DFT results

formula	case	theory	remark	result
gaseous AlF3(SMe2)	name: (dimethyl sulfide)trifluoroaluminium	ωB97M-V//ωB97X-D3(BJ)	-	S 3p AO contribution to the excess-electron MO (fragmented anion) 89 %; H 1s AO contribution to the excess-electron MO (fragmented anion) 5 %; rms radius of the added electron's orbital after fragmentation of the anion 1.5 Å
the gas-phase dissociative electron attachment e⁻ + SnMe3(OiPr) → SnMe2(OiPr) + CH3⁻	-	B2GP-PLYP-D3(BJ)//ωB97X-D3(BJ)	not checked against measurements	thermochemical onset at 0 K 2.91 eV